## NdZnSbO (P4/nmm, #129)
DFT-r2SCAN results
static dielectric constant: 23.8